First-principles data

Fe2RuOsP8 (C2/m, No. 12) by HSE06 (remark: without LO-TO splitting) → highest zone-center phonon 522 cm-1